DFT results

[PET-OMAD-S (machine-learned potential)] orthorhombic Al6Ta3W2 [Cmmm]: V/N = 15.7 Å3/atom
[PBEsol+D3(BJ)] tetragonal As2Ca2KRb [P4mm]: V/N = 31.3 Å3/atom
[GGA-PBEsol] monoclinic Ge2Si [P21]: V/N = 19.6 Å3/atom
[MACE-MPA-0 (machine-learned potential)] monoclinic B2CrNb [Pm]: V/N = 10.1 Å3/atom
[PET-MAD-S 1.6 (machine-learned potential)] monoclinic LaSb6Y5 [C2/m]: V/N = 30.7 Å3/atom
[PET-OMat-S (machine-learned potential)] Co2NiGa3 [P4/mmm]: V/N = 12.1 Å3/atom
[GGA-PBEsol] monoclinic Al4AsPSb2 [P2/m]: V/N = 19.9 Å3/atom
[GGA-PBEsol] monoclinic MgMo2O8Zn [P2]: V/N = 10.9 Å3/atom